Calculated properties

ThCu2P2 [P-3m1], (11-20) surface, 4.0 Å film by HSE12s (remark: doubtful: it includes the strain energy of another functional's geometry) => surface energy 1.0 J/m²
rhombohedral KBiTe$_{2}$(10-10) surface [R-3m], 3.9 Å film by HISS (remark: doubtful: it includes the strain energy of another functional's geometry) => surface energy 0.4 J/m²
LaNiSnSi [Cmcm], (001) surface, 4.3 Å film by SOGGA (remark: doubtful: it includes the strain energy of another functional's geometry) => surface energy 1.4 J/m²
Ag2SnSe2Te [Cmc21], (010) surface, 7.5 Å film by DFT (PBEsol) => surface energy 0.1 J/m²
trigonal Zn$_{3}$S$_{2}$Se(10-10) surface [P31m], 11.5 Å film by r2SCAN+SOC (remark: doubtful: it includes the strain energy of another functional's geometry) => surface energy 0.4 J/m²
monoclinic YSc$_{5}$S$_{6}$(010) surface [C2/m], 5.5 Å film by hybrid DFT (HSE06) (remark: doubtful: it includes the strain energy of another functional's geometry) => surface energy 1.0 J/m²
trigonal Ga$_{3}$NPSb(11-20) surface [P3m1], 3.7 Å film by DFT (r2SCAN) => surface energy 0.1 J/m²
orthorhombic Hf$_{4}$CN(010) surface [Cmmm], 7.5 Å film by MACE-MPA-0 (machine-learned potential) => surface energy 2.0 J/m²